Relaxed structures from a DFT study of a neutral Bi atom on Ge's site in clean Ge(001)-2×1

They can include metastable forms and reference structures, such as a clean host or a free molecule. Learned potentials proposed many of the starting structures, and made any amorphous part.

A slab (BiGe111H16), relaxed in r2SCAN+rVV10 with the first 32 atoms held:
128
Lattice="11.3144 0 0 0 11.3144 0 0 0 32.5" pbc="T T F"
H 3.415 0.586 6
H 9.072 0.586 6
H 5.071 2.242 6
H 10.728 2.242 6
H 0.586 3.415 6
H 6.244 3.415 6
H 2.242 5.071 6
H 7.899 5.071 6
H 3.415 6.244 6
H 9.072 6.244 6
H 5.071 7.899 6
H 10.728 7.899 6
H 0.586 9.072 6
H 6.244 9.072 6
H 2.242 10.728 6
H 7.899 10.728 6
Ge 4.243 1.414 7
Ge 9.9 1.414 7
Ge 1.414 4.243 7
Ge 7.072 4.243 7
Ge 4.243 7.072 7
Ge 9.9 7.072 7
Ge 1.414 9.9 7
Ge 7.072 9.9 7
Ge 0 0 8.414
Ge 5.657 0 8.414
Ge 2.829 2.829 8.414
Ge 8.486 2.829 8.414
Ge 0 5.657 8.414
Ge 5.657 5.657 8.414
Ge 2.829 8.486 8.414
Ge 8.486 8.486 8.414
Ge 1.414 1.415 9.817
Ge 7.071 1.414 9.825
Ge 4.243 4.243 9.825
Ge 9.901 4.242 9.817
Ge 1.414 7.071 9.825
Ge 7.07 7.073 9.817
Ge 4.243 9.9 9.817
Ge 9.9 9.9 9.825
Ge 2.828 0 11.223
Ge 8.486 0 11.24
Ge 0 2.828 11.226
Ge 5.657 2.829 11.24
Ge 2.829 5.657 11.24
Ge 8.486 5.657 11.219
Ge 0 8.486 11.24
Ge 5.656 8.486 11.226
Ge 4.236 1.408 12.644
Ge 9.906 1.419 12.646
Ge 1.409 4.237 12.646
Ge 7.079 4.252 12.641
Ge 4.248 7.078 12.646
Ge 9.891 7.063 12.641
Ge 1.421 9.907 12.644
Ge 7.065 9.895 12.646
Ge 0.008 0.005 14.059
Ge 2.819 2.817 14.059
Ge 8.497 2.843 14.055
Ge 5.665 5.664 14.055
Ge 11.305 5.65 14.055
Ge 2.838 8.498 14.059
Ge 8.474 8.472 14.055
Ge 5.649 11.31 14.059
Ge 7.071 1.425 15.441
Ge 4.246 4.24 15.442
Ge 1.41 7.075 15.442
Ge 9.899 9.89 15.441
Ge 1.412 1.411 15.499
Ge 9.905 4.243 15.498
Ge 7.065 7.072 15.499
Ge 4.244 9.904 15.499
Ge 8.485 0 16.827
Ge 2.828 5.658 16.833
Ge 2.828 0 16.926
Ge 0.002 2.826 16.927
Ge 5.657 2.831 16.855
Ge 8.485 5.657 16.917
Ge -0.001 8.484 16.855
Ge 5.654 8.489 16.927
Ge 4.269 1.443 18.305
Ge 9.874 1.368 18.29
Ge 7.051 4.222 18.302
Ge 1.461 4.265 18.293
Ge 4.195 7.05 18.293
Ge 9.92 7.093 18.302
Ge 1.388 9.871 18.305
Ge 7.097 9.947 18.29
Ge 5.682 0.032 19.723
Ge 8.42 2.744 19.703
Ge 2.885 2.877 19.731
Ge 5.605 5.625 19.699
Ge 0.052 5.69 19.699
Ge 2.772 8.438 19.732
Ge 8.551 8.571 19.703
Ge 11.289 11.282 19.722
Ge 10.018 4.087 20.936
Ge 6.952 7.229 20.935
Ge 1.443 1.407 21.028
Ge 4.213 9.908 21.03
Ge 7.054 1.393 21.265
Ge 4.262 4.262 21.26
Ge 1.395 7.053 21.26
Ge 9.917 9.921 21.266
Ge 2.828 0.001 22.423
Ge 0.051 2.778 22.45
Bi 8.485 5.659 22.501
Ge 5.606 8.537 22.452
Ge 8.485 0 22.72
Ge 5.635 2.809 22.725
Ge 2.828 5.657 22.707
Ge 0.021 8.505 22.726
Ge 4.062 1.429 24.03
Ge 9.891 1.555 24.042
Ge 1.435 4.094 24.022
Ge 4.223 7.22 24.022
Ge 7.081 9.759 24.044
Ge 1.594 9.886 24.03
Ge 7.083 4.09 24.302
Ge 9.889 7.225 24.303
Ge 0.719 0.699 24.789
Ge 10.638 4.976 24.83
Ge 6.333 6.337 24.833
Ge 4.937 10.615 24.786
Ge 2.373 2.387 25.641
Ge 3.284 8.927 25.64
Ge 9.014 3.243 25.708
Ge 7.957 8.07 25.712

A slab (BiGe111H16), relaxed in r2SCAN+rVV10 with the first 32 atoms held:
128
Lattice="11.3144 0 0 0 11.3144 0 0 0 32.5" pbc="T T F"
H 3.415 0.586 6
H 9.072 0.586 6
H 5.071 2.242 6
H 10.728 2.242 6
H 0.586 3.415 6
H 6.244 3.415 6
H 2.242 5.071 6
H 7.899 5.071 6
H 3.415 6.244 6
H 9.072 6.244 6
H 5.071 7.899 6
H 10.728 7.899 6
H 0.586 9.072 6
H 6.244 9.072 6
H 2.242 10.728 6
H 7.899 10.728 6
Ge 4.243 1.414 7
Ge 9.9 1.414 7
Ge 1.414 4.243 7
Ge 7.072 4.243 7
Ge 4.243 7.072 7
Ge 9.9 7.072 7
Ge 1.414 9.9 7
Ge 7.072 9.9 7
Ge 0 0 8.414
Ge 5.657 0 8.414
Ge 2.829 2.829 8.414
Ge 8.486 2.829 8.414
Ge 0 5.657 8.414
Ge 5.657 5.657 8.414
Ge 2.829 8.486 8.414
Ge 8.486 8.486 8.414
Ge 1.414 1.415 9.817
Ge 7.072 1.415 9.825
Ge 4.243 4.243 9.826
Ge 9.901 4.242 9.817
Ge 1.414 7.072 9.826
Ge 7.07 7.073 9.817
Ge 4.243 9.9 9.817
Ge 9.9 9.9 9.825
Ge 2.828 0 11.223
Ge 8.486 0 11.24
Ge 0.001 2.828 11.226
Ge 5.657 2.829 11.24
Ge 2.829 5.657 11.24
Ge 8.486 5.657 11.22
Ge 0 8.486 11.24
Ge 5.656 8.486 11.226
Ge 4.236 1.407 12.644
Ge 9.906 1.419 12.646
Ge 1.409 4.237 12.646
Ge 7.08 4.251 12.641
Ge 4.247 7.078 12.647
Ge 9.891 7.063 12.641
Ge 1.42 9.907 12.644
Ge 7.065 9.895 12.646
Ge 0.012 0.01 14.059
Ge 2.824 2.821 14.058
Ge 8.492 2.837 14.055
Ge 11.3 5.646 14.055
Ge 5.671 5.669 14.055
Ge 2.833 8.494 14.059
Ge 8.478 8.477 14.056
Ge 5.645 11.305 14.059
Ge 7.067 1.418 15.442
Ge 4.253 4.243 15.441
Ge 1.403 7.072 15.441
Ge 9.903 9.897 15.442
Ge 1.418 1.416 15.499
Ge 9.9 4.237 15.498
Ge 7.07 7.077 15.499
Ge 4.239 9.899 15.499
Ge 8.485 0 16.833
Ge 2.828 5.658 16.828
Ge 2.828 0 16.926
Ge 0.002 2.827 16.927
Ge 5.658 2.829 16.855
Ge 8.485 5.657 16.917
Ge 5.654 8.488 16.928
Ge 11.312 8.486 16.855
Ge 4.271 1.441 18.305
Ge 9.878 1.368 18.293
Ge 7.05 4.222 18.302
Ge 1.46 4.269 18.29
Ge 4.196 7.046 18.291
Ge 9.921 7.092 18.303
Ge 1.385 9.874 18.305
Ge 7.093 9.947 18.293
Ge 5.705 0.057 19.731
Ge 8.453 2.777 19.699
Ge 2.86 2.854 19.722
Ge 5.571 5.591 19.703
Ge 0.085 5.724 19.703
Ge 2.796 8.461 19.723
Ge 8.519 8.538 19.699
Ge 11.266 11.258 19.731
Ge 10.056 4.126 20.937
Ge 6.914 7.191 20.935
Ge 1.422 1.386 21.029
Ge 4.235 9.93 21.03
Ge 7.091 1.433 21.26
Ge 4.221 4.225 21.265
Ge 1.436 7.089 21.266
Ge 9.882 9.881 21.26
Ge 2.828 0.001 22.424
Ge 0.051 2.778 22.452
Bi 8.484 5.658 22.503
Ge 5.606 8.537 22.451
Ge 8.486 0 22.707
Ge 5.637 2.806 22.725
Ge 2.829 5.657 22.72
Ge 0.021 8.509 22.726
Ge 4.257 1.234 24.03
Ge 10.049 1.394 24.022
Ge 1.275 4.253 24.045
Ge 4.384 7.061 24.043
Ge 6.923 9.92 24.022
Ge 1.401 10.081 24.031
Ge 6.917 4.253 24.303
Ge 10.055 7.061 24.302
Ge 2.13 2.109 24.789
Ge 9.166 3.506 24.829
Ge 7.807 7.807 24.83
Ge 3.528 9.205 24.787
Ge 0.441 0.456 25.642
Ge 5.216 10.858 25.641
Ge 10.898 5.128 25.709
Ge 6.072 6.185 25.709

A slab (BiGe111H16), relaxed in r2SCAN+rVV10 with the first 32 atoms held:
128
Lattice="11.3144 0 0 0 11.3144 0 0 0 32.5" pbc="T T F"
H 3.415 0.586 6
H 9.072 0.586 6
H 5.071 2.242 6
H 10.728 2.242 6
H 0.586 3.415 6
H 6.244 3.415 6
H 2.242 5.071 6
H 7.899 5.071 6
H 3.415 6.244 6
H 9.072 6.244 6
H 5.071 7.899 6
H 10.728 7.899 6
H 0.586 9.072 6
H 6.244 9.072 6
H 2.242 10.728 6
H 7.899 10.728 6
Ge 4.243 1.414 7
Ge 9.9 1.414 7
Ge 1.414 4.243 7
Ge 7.072 4.243 7
Ge 4.243 7.072 7
Ge 9.9 7.072 7
Ge 1.414 9.9 7
Ge 7.072 9.9 7
Ge 0 0 8.414
Ge 5.657 0 8.414
Ge 2.829 2.829 8.414
Ge 8.486 2.829 8.414
Ge 0 5.657 8.414
Ge 5.657 5.657 8.414
Ge 2.829 8.486 8.414
Ge 8.486 8.486 8.414
Ge 1.414 1.414 9.818
Ge 7.071 1.414 9.825
Ge 4.243 4.243 9.821
Ge 9.9 4.243 9.819
Ge 1.414 7.071 9.825
Ge 7.072 7.072 9.818
Ge 4.243 9.9 9.819
Ge 9.9 9.9 9.824
Ge 2.828 0 11.227
Ge 8.487 -0.001 11.238
Ge 0 2.828 11.227
Ge 5.655 2.831 11.235
Ge 2.831 5.655 11.235
Ge 8.486 5.658 11.227
Ge -0.001 8.487 11.238
Ge 5.658 8.486 11.227
Ge 4.237 1.413 12.642
Ge 9.905 1.417 12.646
Ge 1.413 4.237 12.642
Ge 7.073 4.249 12.643
Ge 4.248 7.073 12.643
Ge 9.895 7.068 12.646
Ge 1.417 9.905 12.646
Ge 7.068 9.895 12.646
Ge 0.003 0.003 14.063
Ge 5.654 0.001 14.052
Ge 2.817 2.817 14.061
Ge 8.489 2.836 14.053
Ge 0.001 5.654 14.052
Ge 5.664 5.664 14.06
Ge 2.836 8.489 14.052
Ge 8.478 8.478 14.063
Ge 4.241 4.241 15.449
Ge 1.41 1.41 15.5
Ge 7.076 1.414 15.453
Ge 9.903 4.245 15.473
Ge 1.413 7.077 15.453
Ge 7.071 7.071 15.499
Ge 4.245 9.903 15.473
Ge 9.897 9.898 15.46
Ge 8.485 0 16.867
Ge 5.657 2.829 16.853
Ge 11.293 2.826 16.908
Ge 2.829 5.658 16.853
Ge 8.509 5.661 16.907
Ge 0 8.485 16.867
Ge 5.661 8.509 16.906
Ge 2.826 11.293 16.908
Ge 4.283 1.401 18.281
Ge 9.873 1.39 18.318
Ge 7.09 4.202 18.279
Ge 1.401 4.283 18.281
Ge 4.202 7.09 18.279
Ge 9.923 7.099 18.319
Ge 1.39 9.873 18.318
Ge 7.099 9.924 18.319
Ge 2.757 2.757 19.615
Ge 5.761 5.761 19.599
Ge 5.679 0.013 19.741
Ge 8.449 2.784 19.75
Ge 0.013 5.679 19.741
Ge 2.784 8.449 19.75
Ge 8.544 8.544 19.747
Ge 11.28 11.28 19.734
Ge 1.394 1.395 21.083
Ge 9.889 4.231 21.07
Ge 7.114 7.115 21.091
Ge 4.23 9.889 21.07
Ge 7.088 1.363 21.255
Bi 4.267 4.267 21.293
Ge 1.363 7.088 21.255
Ge 9.919 9.919 21.263
Ge 2.838 0.001 22.458
Ge 0 2.839 22.458
Ge 8.493 5.648 22.464
Ge 5.647 8.494 22.464
Ge 11.303 8.505 22.732
Ge 8.505 11.303 22.732
Ge 5.794 2.681 22.888
Ge 2.681 5.794 22.888
Ge 4.078 1.395 24.101
Ge 9.886 1.572 24.057
Ge 1.396 4.078 24.101
Ge 7.27 4.231 24.111
Ge 9.749 7.091 24.055
Ge 4.231 7.27 24.111
Ge 7.091 9.749 24.055
Ge 1.572 9.886 24.057
Ge 0.705 0.705 24.804
Ge 10.588 4.959 24.847
Ge 6.358 6.358 24.825
Ge 4.959 10.587 24.846
Ge 2.374 2.374 25.692
Ge 8.958 3.263 25.702
Ge 8.034 8.034 25.651
Ge 3.262 8.958 25.702

A slab (BiGe111H16), relaxed in r2SCAN+rVV10 with the first 32 atoms held:
128
Lattice="11.3144 0 0 0 11.3144 0 0 0 32.5" pbc="T T F"
H 3.415 0.586 6
H 9.072 0.586 6
H 5.071 2.242 6
H 10.728 2.242 6
H 0.586 3.415 6
H 6.244 3.415 6
H 2.242 5.071 6
H 7.899 5.071 6
H 3.415 6.244 6
H 9.072 6.244 6
H 5.071 7.899 6
H 10.728 7.899 6
H 0.586 9.072 6
H 6.244 9.072 6
H 2.242 10.728 6
H 7.899 10.728 6
Ge 4.243 1.414 7
Ge 9.9 1.414 7
Ge 1.414 4.243 7
Ge 7.072 4.243 7
Ge 4.243 7.072 7
Ge 9.9 7.072 7
Ge 1.414 9.9 7
Ge 7.072 9.9 7
Ge 0 0 8.414
Ge 5.657 0 8.414
Ge 2.829 2.829 8.414
Ge 8.486 2.829 8.414
Ge 0 5.657 8.414
Ge 5.657 5.657 8.414
Ge 2.829 8.486 8.414
Ge 8.486 8.486 8.414
Ge 1.414 1.414 9.818
Ge 7.072 1.414 9.825
Ge 4.243 4.243 9.821
Ge 9.9 4.243 9.819
Ge 1.414 7.072 9.825
Ge 7.072 7.072 9.818
Ge 4.243 9.9 9.819
Ge 9.9 9.9 9.824
Ge 2.828 0 11.227
Ge 8.486 -0.001 11.238
Ge 0 2.828 11.227
Ge 5.655 2.831 11.235
Ge 2.831 5.655 11.235
Ge 8.486 5.658 11.227
Ge -0.001 8.487 11.238
Ge 5.658 8.486 11.227
Ge 4.237 1.413 12.643
Ge 9.905 1.417 12.646
Ge 1.412 4.237 12.643
Ge 7.073 4.249 12.642
Ge 4.249 7.073 12.642
Ge 9.895 7.069 12.646
Ge 1.417 9.905 12.646
Ge 7.068 9.895 12.646
Ge 0.007 0.007 14.063
Ge 2.821 2.822 14.06
Ge 8.484 2.832 14.052
Ge 11.311 5.65 14.053
Ge 5.668 5.669 14.061
Ge 2.832 8.484 14.052
Ge 8.482 8.482 14.063
Ge 5.65 11.311 14.053
Ge 4.245 4.245 15.449
Ge 1.415 1.415 15.499
Ge 7.072 1.41 15.453
Ge 9.896 4.241 15.473
Ge 1.409 7.072 15.453
Ge 7.075 7.076 15.5
Ge 4.24 9.897 15.473
Ge 9.902 9.903 15.46
Ge 8.485 0.001 16.867
Ge 5.656 2.829 16.853
Ge 11.291 2.825 16.906
Ge 2.828 5.657 16.853
Ge 8.507 5.66 16.908
Ge 0.001 8.486 16.867
Ge 5.66 8.507 16.908
Ge 2.824 11.291 16.906
Ge 4.284 1.396 18.278
Ge 9.876 1.387 18.319
Ge 7.085 4.203 18.281
Ge 1.396 4.284 18.278
Ge 4.203 7.085 18.281
Ge 9.927 7.096 18.318
Ge 1.387 9.877 18.319
Ge 7.096 9.927 18.318
Ge 2.725 2.725 19.599
Ge 5.729 5.729 19.616
Ge 5.702 0.037 19.749
Ge 8.473 2.807 19.741
Ge 0.037 5.702 19.749
Ge 2.807 8.473 19.741
Ge 8.52 8.52 19.734
Ge 11.256 11.256 19.747
Ge 1.371 1.372 21.092
Ge 9.911 4.256 21.07
Ge 7.091 7.092 21.084
Ge 4.255 9.912 21.07
Ge 7.123 1.398 21.255
Bi 4.219 4.219 21.294
Ge 1.398 7.123 21.255
Ge 9.882 9.881 21.263
Ge 11.306 2.84 22.464
Ge 8.485 5.647 22.459
Ge 5.646 8.486 22.459
Ge 2.839 11.307 22.464
Ge 11.295 8.497 22.732
Ge 8.497 11.295 22.732
Ge 5.805 2.692 22.888
Ge 2.692 5.805 22.888
Ge 4.256 1.215 24.111
Ge 10.051 1.395 24.055
Ge 1.216 4.255 24.111
Ge 7.091 4.407 24.101
Ge 9.915 6.913 24.057
Ge 4.408 7.09 24.101
Ge 6.913 9.915 24.057
Ge 1.396 10.051 24.054
Ge 2.128 2.127 24.823
Ge 9.213 3.526 24.848
Ge 7.781 7.78 24.803
Ge 3.527 9.212 24.847
Ge 0.452 0.451 25.65
Ge 10.843 5.223 25.704
Ge 6.113 6.112 25.691
Ge 5.224 10.842 25.703

A slab (BiGe111H16), relaxed in r2SCAN+rVV10 with the first 32 atoms held:
128
Lattice="11.3144 0 0 0 11.3144 0 0 0 32.5" pbc="T T F"
H 3.415 0.586 6
H 9.072 0.586 6
H 5.071 2.242 6
H 10.728 2.242 6
H 0.586 3.415 6
H 6.244 3.415 6
H 2.242 5.071 6
H 7.899 5.071 6
H 3.415 6.244 6
H 9.072 6.244 6
H 5.071 7.899 6
H 10.728 7.899 6
H 0.586 9.072 6
H 6.244 9.072 6
H 2.242 10.728 6
H 7.899 10.728 6
Ge 4.243 1.414 7
Ge 9.9 1.414 7
Ge 1.414 4.243 7
Ge 7.072 4.243 7
Ge 4.243 7.072 7
Ge 9.9 7.072 7
Ge 1.414 9.9 7
Ge 7.072 9.9 7
Ge 0 0 8.414
Ge 5.657 0 8.414
Ge 2.829 2.829 8.414
Ge 8.486 2.829 8.414
Ge 0 5.657 8.414
Ge 5.657 5.657 8.414
Ge 2.829 8.486 8.414
Ge 8.486 8.486 8.414
Ge 1.414 1.414 9.816
Ge 7.071 1.414 9.826
Ge 4.243 4.243 9.825
Ge 9.9 4.243 9.818
Ge 1.414 7.071 9.826
Ge 7.072 7.072 9.815
Ge 4.242 9.9 9.818
Ge 9.9 9.9 9.825
Ge 2.827 0.001 11.224
Ge 8.486 0 11.24
Ge 0.001 2.828 11.225
Ge 5.657 2.829 11.24
Ge 2.828 5.657 11.24
Ge 8.484 5.659 11.223
Ge 0 8.487 11.24
Ge 5.659 8.484 11.223
Ge 4.235 1.409 12.645
Ge 9.907 1.42 12.646
Ge 1.408 4.235 12.645
Ge 7.076 4.252 12.643
Ge 4.251 7.077 12.643
Ge 9.892 7.066 12.643
Ge 1.42 9.908 12.646
Ge 7.066 9.892 12.643
Ge 0.006 0.007 14.061
Ge 2.818 2.818 14.061
Ge 8.498 2.845 14.053
Ge 5.661 5.661 14.06
Ge 11.305 5.65 14.053
Ge 2.844 8.498 14.053
Ge 8.476 8.476 14.058
Ge 5.65 11.306 14.053
Ge 7.072 1.42 15.43
Ge 1.419 7.073 15.43
Ge 9.896 9.897 15.449
Ge 1.412 1.412 15.502
Ge 4.239 4.24 15.453
Ge 9.904 4.246 15.498
Ge 7.068 7.069 15.496
Ge 4.245 9.905 15.498
Ge 8.482 0.014 16.838
Ge 5.657 2.817 16.845
Ge 2.816 5.658 16.845
Ge 0.013 8.482 16.838
Ge 2.831 0 16.926
Ge 0 2.831 16.926
Ge 8.484 5.66 16.922
Ge 5.659 8.485 16.922
Ge 4.269 1.441 18.309
Ge 9.869 1.39 18.3
Ge 7.056 4.196 18.292
Ge 1.44 4.27 18.309
Ge 4.195 7.057 18.292
Ge 9.95 7.088 18.289
Ge 1.39 9.869 18.3
Ge 7.087 9.951 18.289
Ge 8.645 8.645 19.649
Ge 5.683 0.032 19.734
Ge 8.431 2.766 19.734
Ge 2.873 2.874 19.727
Ge 5.546 5.547 19.657
Ge 0.031 5.684 19.734
Ge 2.765 8.431 19.734
Ge 11.3 11.3 19.705
Ge 1.423 1.424 21.016
Ge 9.937 4.17 21.023
Ge 4.169 9.939 21.023
Bi 7.105 7.106 21.21
Ge 7.053 1.397 21.264
Ge 4.237 4.238 21.268
Ge 1.396 7.054 21.264
Ge 9.956 9.956 21.267
Ge 2.797 0.037 22.422
Ge 0.035 2.798 22.421
Ge 8.499 0.018 22.721
Ge 5.657 2.823 22.719
Ge 8.7 5.438 22.662
Ge 2.822 5.658 22.719
Ge 0.018 8.499 22.721
Ge 5.436 8.702 22.663
Ge 4.076 1.43 24.008
Ge 9.895 1.582 24.038
Ge 1.428 4.077 24.008
Ge 1.581 9.896 24.038
Ge 7.189 4.162 24.143
Ge 9.824 7.127 24.147
Ge 4.162 7.189 24.142
Ge 7.126 9.825 24.147
Ge 0.72 0.72 24.78
Ge 6.349 6.35 24.762
Ge 10.65 4.976 24.861
Ge 4.976 10.652 24.86
Ge 2.394 2.395 25.629
Ge 8.005 8.005 25.636
Ge 8.979 3.255 25.7
Ge 3.255 8.981 25.699

A slab (BiGe111H16), relaxed in r2SCAN+rVV10 with the first 32 atoms held:
128
Lattice="11.3144 0 0 0 11.3144 0 0 0 32.5" pbc="T T F"
H 3.415 0.586 6
H 9.072 0.586 6
H 5.071 2.242 6
H 10.728 2.242 6
H 0.586 3.415 6
H 6.244 3.415 6
H 2.242 5.071 6
H 7.899 5.071 6
H 3.415 6.244 6
H 9.072 6.244 6
H 5.071 7.899 6
H 10.728 7.899 6
H 0.586 9.072 6
H 6.244 9.072 6
H 2.242 10.728 6
H 7.899 10.728 6
Ge 4.243 1.414 7
Ge 9.9 1.414 7
Ge 1.414 4.243 7
Ge 7.072 4.243 7
Ge 4.243 7.072 7
Ge 9.9 7.072 7
Ge 1.414 9.9 7
Ge 7.072 9.9 7
Ge 0 0 8.414
Ge 5.657 0 8.414
Ge 2.829 2.829 8.414
Ge 8.486 2.829 8.414
Ge 0 5.657 8.414
Ge 5.657 5.657 8.414
Ge 2.829 8.486 8.414
Ge 8.486 8.486 8.414
Ge 1.414 1.414 9.816
Ge 7.072 1.414 9.826
Ge 4.243 4.243 9.825
Ge 9.9 4.243 9.818
Ge 1.414 7.072 9.826
Ge 7.071 7.071 9.815
Ge 4.243 9.9 9.818
Ge 9.9 9.9 9.825
Ge 2.828 0.001 11.224
Ge 8.486 0 11.24
Ge 0.001 2.828 11.225
Ge 5.656 2.828 11.24
Ge 2.828 5.656 11.24
Ge 8.484 5.659 11.223
Ge 0 8.486 11.24
Ge 5.658 8.484 11.223
Ge 4.235 1.408 12.646
Ge 9.908 1.42 12.645
Ge 1.408 4.236 12.646
Ge 7.077 4.251 12.643
Ge 4.25 7.077 12.643
Ge 9.891 7.066 12.643
Ge 1.42 9.908 12.645
Ge 7.066 9.891 12.643
Ge 0.01 0.011 14.061
Ge 2.822 2.822 14.061
Ge 8.493 2.838 14.053
Ge 11.298 5.645 14.053
Ge 5.666 5.667 14.058
Ge 2.837 8.493 14.053
Ge 8.481 8.482 14.06
Ge 5.645 11.298 14.053
Ge 7.07 1.409 15.43
Ge 4.245 4.246 15.449
Ge 1.408 7.07 15.43
Ge 1.416 1.417 15.502
Ge 9.896 4.239 15.498
Ge 7.074 7.074 15.496
Ge 4.238 9.897 15.498
Ge 9.903 9.904 15.452
Ge 8.485 0.012 16.845
Ge 5.66 2.816 16.838
Ge 2.815 5.661 16.838
Ge 0.011 8.486 16.845
Ge 11.311 2.829 16.926
Ge 8.483 5.659 16.922
Ge 5.658 8.484 16.922
Ge 2.828 11.312 16.926
Ge 4.273 1.439 18.3
Ge 9.873 1.389 18.309
Ge 7.055 4.193 18.289
Ge 1.438 4.274 18.3
Ge 4.192 7.055 18.289
Ge 9.947 7.086 18.292
Ge 1.388 9.874 18.309
Ge 7.086 9.947 18.292
Ge 5.498 5.498 19.65
Ge 5.712 0.063 19.734
Ge 2.842 2.843 19.705
Ge 8.459 2.797 19.734
Ge 0.062 5.712 19.734
Ge 2.797 8.459 19.734
Ge 8.596 8.597 19.656
Ge 11.27 11.271 19.727
Ge 1.405 1.406 21.017
Ge 9.973 4.205 21.023
Ge 4.204 9.974 21.023
Bi 7.037 7.039 21.211
Ge 7.089 1.432 21.264
Ge 4.187 4.187 21.267
Ge 1.432 7.089 21.265
Ge 9.906 9.906 21.268
Ge 2.792 0.032 22.421
Ge 0.03 2.793 22.422
Ge 8.486 0.007 22.719
Ge 5.644 2.81 22.721
Ge 8.706 5.442 22.662
Ge 2.81 5.643 22.721
Ge 0.006 8.485 22.719
Ge 5.441 8.707 22.663
Ge 4.247 1.246 24.038
Ge 10.066 1.401 24.008
Ge 1.246 4.247 24.039
Ge 1.4 10.066 24.007
Ge 7.017 4.319 24.146
Ge 4.319 7.016 24.146
Ge 9.982 6.953 24.143
Ge 6.954 9.981 24.142
Ge 2.108 2.107 24.78
Ge 7.794 7.793 24.759
Ge 9.167 3.492 24.862
Ge 3.491 9.165 24.86
Ge 0.433 0.433 25.628
Ge 6.138 6.138 25.634
Ge 10.889 5.163 25.701
Ge 5.163 10.886 25.699

A slab (BiGe111H16), relaxed in r2SCAN+rVV10 with the first 32 atoms held:
128
Lattice="11.3144 0 0 0 11.3144 0 0 0 32.5" pbc="T T F"
H 3.415 0.586 6
H 9.072 0.586 6
H 5.071 2.242 6
H 10.728 2.242 6
H 0.586 3.415 6
H 6.244 3.415 6
H 2.242 5.071 6
H 7.899 5.071 6
H 3.415 6.244 6
H 9.072 6.244 6
H 5.071 7.899 6
H 10.728 7.899 6
H 0.586 9.072 6
H 6.244 9.072 6
H 2.242 10.728 6
H 7.899 10.728 6
Ge 4.243 1.414 7
Ge 9.9 1.414 7
Ge 1.414 4.243 7
Ge 7.072 4.243 7
Ge 4.243 7.072 7
Ge 9.9 7.072 7
Ge 1.414 9.9 7
Ge 7.072 9.9 7
Ge 0 0 8.414
Ge 5.657 0 8.414
Ge 2.829 2.829 8.414
Ge 8.486 2.829 8.414
Ge 0 5.657 8.414
Ge 5.657 5.657 8.414
Ge 2.829 8.486 8.414
Ge 8.486 8.486 8.414
Ge 1.414 1.413 9.819
Ge 7.071 1.417 9.824
Ge 4.245 4.243 9.824
Ge 9.897 4.244 9.817
Ge 1.414 7.073 9.826
Ge 7.072 7.069 9.817
Ge 4.241 9.9 9.819
Ge 9.901 9.9 9.826
Ge 8.487 0.006 11.235
Ge 5.655 2.826 11.241
Ge 11.308 2.827 11.221
Ge 2.834 5.659 11.235
Ge 8.488 5.66 11.228
Ge 0.002 8.488 11.243
Ge 5.656 8.48 11.221
Ge 2.827 11.313 11.23
Ge 1.408 4.238 12.626
Ge 7.077 4.248 12.644
Ge 7.066 9.895 12.627
Ge 4.236 1.408 12.651
Ge 9.908 1.418 12.651
Ge 4.246 7.079 12.651
Ge 9.897 7.068 12.651
Ge 1.42 9.906 12.656
Ge 2.796 2.816 14.049
Ge 0.017 5.656 14.049
Ge 8.48 8.498 14.05
Ge 5.649 11.288 14.049
Ge 0.005 0.006 14.072
Ge 8.494 2.842 14.06
Ge 5.665 5.661 14.06
Ge 2.839 8.496 14.072
Ge 7.09 1.38 15.43
Ge 4.202 4.256 15.43
Ge 1.41 1.41 15.514
Ge 9.941 4.232 15.478
Ge 1.419 7.076 15.468
Ge 7.054 7.107 15.478
Ge 4.244 9.902 15.513
Ge 9.899 9.9 15.468
Ge 5.53 2.702 16.752
Ge 8.613 5.785 16.821
Ge 2.819 5.656 16.884
Ge 0.015 8.501 16.878
Ge 5.657 8.494 16.95
Ge 2.815 11.3 16.945
Ge 8.483 11.306 16.884
Ge 0.008 2.829 16.95
Ge 9.91 1.354 18.326
Ge 1.439 4.266 18.339
Ge 4.18 7.085 18.326
Ge 1.392 9.875 18.342
Ge 7.096 9.923 18.339
Ge 4.234 1.407 18.354
Bi 7.047 4.218 18.362
Ge 9.96 7.133 18.356
Ge 5.68 0.011 19.76
Ge 2.869 2.879 19.765
Ge 0.029 5.675 19.759
Ge 2.765 8.451 19.776
Ge 8.532 8.544 19.767
Ge 11.308 11.278 19.768
Ge 8.578 2.638 19.917
Ge 5.498 5.784 19.913
Ge 1.43 1.428 21.087
Ge 9.928 4.243 21.136
Ge 7.1 7.135 21.141
Ge 4.226 9.889 21.093
Ge 7.034 1.344 21.338
Ge 4.215 4.246 21.335
Ge 1.391 7.05 21.292
Ge 9.919 9.916 21.292
Ge 2.825 0.003 22.472
Ge 0.033 2.825 22.507
Ge 8.476 5.65 22.488
Ge 5.649 8.52 22.517
Ge 11.309 8.481 22.748
Ge 5.654 2.826 22.761
Ge 2.799 5.659 22.781
Ge 8.492 11.287 22.781
Ge 4.084 1.426 24.071
Ge 9.886 1.562 24.076
Ge 1.437 4.088 24.121
Ge 7.216 4.218 24.08
Ge 9.747 7.083 24.075
Ge 4.214 7.224 24.081
Ge 7.1 9.747 24.129
Ge 1.565 9.878 24.062
Ge 0.705 0.696 24.827
Ge 10.601 4.944 24.827
Ge 6.349 6.354 24.82
Ge 4.954 10.611 24.832
Ge 2.388 2.357 25.699
Ge 8.93 3.27 25.675
Ge 8.033 8.001 25.691
Ge 3.269 8.941 25.676
